1. Ta5BGe3 (P6_3/mcm, hexagonal), neutral Ta monovacancy (17-fold site), 36-atom host supercell, chemical potentials taken from the elemental phases: r2SCAN formation energy 2.1 eV
2. ScNi5Ga7 (C2, monoclinic), neutral antisite Sc on the Ga sublattice (next to 5 Ga, 5 Ni and 2 Sc), 26-atom host supercell, chemical potentials taken from the elemental phases: PBEsol formation energy 0.2 eV
3. ZnGaSnSb3 (Imm2, orthorhombic), neutral Sb monovacancy (next to 2 Sn and 2 Zn), 30-atom host supercell, chemical potentials taken from the elemental phases: AM05 (remark: doubtful: it includes the strain energy of another functional's geometry) formation energy 1.1 eV
4. In5Ga3As5Sb3 (Cm, monoclinic), neutral interstitial In, 48-atom host supercell, chemical potentials taken from the elemental phases: SCAN+rVV10 (remark: doubtful: it includes the strain energy of another functional's geometry) formation energy 1.8 eV
5. Ti4Pt3NiGe4 (Amm2, orthorhombic), neutral Ge monovacancy (next to 4 Pt), 24-atom host supercell, chemical potentials taken from the elemental phases: HSE06 (remark: doubtful: it includes the strain energy of another functional's geometry) formation energy 4.1 eV
6. LiTl2FeF6 (Fm-3m), neutral F interstitial, 30-atom cell, from the pure elements: r2SCAN+rVV10 (remark: doubtful: it includes the strain energy of another functional's geometry) formation energy -0.2 eV
7. Cd3Hg3S5Te (P3m1, trigonal), neutral interstitial Te, 36-atom host supercell, chemical potentials taken from the elemental phases: AM05 (remark: doubtful: it includes the strain energy of another functional's geometry) formation energy 1.6 eV
8. YInAl2N4 (I-4, tetragonal), neutral N monovacancy, 40-atom host supercell, chemical potentials taken from the elemental phases: HSE06 formation energy 3.5 eV
9. TaNbInC (P-6m2, hexagonal), neutral interstitial Ta, 32-atom host supercell, chemical potentials taken from the elemental phases: PET-OMat-S (machine-learned potential) formation energy 6.2 eV
10. Cd3Zn2Se4Te (R3m, rhombohedral), neutral Zn monovacancy (next to 3 Se and 1 Te), 40-atom host supercell, chemical potentials taken from the elemental phases: LAK (remark: doubtful: it includes the strain energy of another functional's geometry) formation energy 2.6 eV
11. MgScPd4Sn2 (R-3m, rhombohedral), neutral antisite Mg on the Sc sublattice, 32-atom host supercell, chemical potentials taken from the elemental phases: r2SCAN+SOC (remark: doubtful: it includes the strain energy of another functional's geometry) formation energy 0.9 eV
12. Ag2GaGeTe4 (I-4), neutral Ga vacancy, 32-atom cell, from the pure elements: SG4 (remark: doubtful: it includes the strain energy of another functional's geometry) formation energy 0.5 eV
13. Mg3Cd5Se8 (Pm), neutral Se vacancy (site 2 of 6), 32-atom cell, from the pure elements: PBEsol formation energy 2.7 eV
14. Zr2In (P6_3/mmc, hexagonal), neutral Zr monovacancy (14-fold site), 36-atom host supercell, Zr-rich regime: N12 (remark: doubtful: it includes the strain energy of another functional's geometry) formation energy 2.2 eV
15. Zr2NiAsP (P6_3/mmc, hexagonal), neutral antisite Ni on the As sublattice, 30-atom host supercell, chemical potentials taken from the elemental phases: r2SCAN+rVV10 formation energy 3.1 eV
16. Ba2Zn3Ga4Sn (P-4m2, tetragonal), neutral interstitial Ba, 30-atom host supercell, chemical potentials taken from the elemental phases: r2SCAN formation energy 2.6 eV